{"compound": "a-HfO2 (6.7 F/nm²)", "system": "surface Hf atom (bonded to 4 O and F, and to 2 F of the adsorbate; 3.3 Å below the adsorbate-free surface's top heavy atom) beside reacted NF3 (split into NO (with O from the slab, with no bond to the surface) and 3 × F (on Hf)), adsorbate coverage of 0.84 per nm²", "method": "PBEsol ΔSCF on r²SCAN+rVV10 geometries", "remark": "its lab check passed, but had no case like this; one small patch, and a learned potential made the glass; the surface is metastable, as it has a lower form; its calibration, in a metal, may not carry over; other products may be lower; less sure for a transition metal in a compound", "Hf 4f7/2 binding energy (referenced to the vacuum level of the adsorbate-free surface, calibrated to one measured line) [eV]": 21.91}
{"compound": "(SH + H)/Ge(100)-(2×1) (one pair per dimer, all SH on one side of the row)", "system": "Hf atom (in Cl3Hf; bonded to 3 Cl, and to 2 S of the surface) of the adsorbed product of the step S-H* + HfCl4 → S-HfCl3* + HCl, adsorbate coverage of 0.78 per nm²", "method": "PBEsol ΔSCF on r²SCAN+rVV10 geometries", "remark": "its lab check passed, but had no case like this; its calibration, in a metal, may not carry over; the product may have lower forms; less sure, as electrons probably drifted into a level that the hole pulls down; less sure for a transition metal in a compound", "Hf 4f7/2 binding energy (referenced to the vacuum level of the adsorbate-free surface, calibrated to one measured line) [eV]": 21.33}
{"compound": "amorphous Al2O3 with 7.2 OH per nm²", "system": "Hf atom (bonded to 4 O, and to 3 O of the surface) of intact adsorbed Hf(OEt)4, coverage 0.45 per nm²", "method": "r²SCAN ΔSCF on r²SCAN+rVV10 geometries", "remark": "its lab check passed, but had no case like this; one small patch, and a learned potential made the glass; the surface is metastable, as it has a lower form; its calibration, in a metal, may not carry over; a bond of the surface opens; less sure for a transition metal in a compound", "Hf 4f7/2 binding energy (referenced to the vacuum level of the adsorbate-free surface, calibrated to one measured line) [eV]": 20.99}
{"compound": "a-SiO2 (4.1 F/nm²)", "system": "Hf atom (bonded to 11 C and O, and to F of the surface) of intact adsorbed Hf(MeCp)2Me(OMe), adsorbate coverage of 0.69 per nm²", "method": "PBEsol ΔSCF on r²SCAN+rVV10 geometries", "remark": "its lab check passed, but had no case like this; one small patch, and a learned potential made the glass; the surface is metastable, as it has a lower form; partly dissociated, with a bond stretched by over 18%; its calibration, in a metal, may not carry over; less sure for a transition metal in a compound", "Hf 4f7/2 binding energy (referenced to the vacuum level of the adsorbate-free surface, calibrated to one measured line) [eV]": 21.56}
{"compound": "a-Si2N2O with 1.7 NH2/nm², 3.4 OH/nm² and 3.4 NH/nm²", "system": "Hf atom (bonded to 4 Br, and to 2 N of the surface) of intact adsorbed HfBr4, adsorbate coverage of 0.85 per nm²", "method": "HSE06 ΔSCF on r²SCAN+rVV10 geometries", "remark": "its lab check passed, but had no case like this; one small patch, and a learned potential made the glass; the surface is metastable, as it has a lower form; its calibration, in a metal, may not carry over; less sure for a transition metal in a compound", "Hf 4f7/2 binding energy (referenced to the vacuum level of the adsorbate-free surface, calibrated to one measured line) [eV]": 22.13}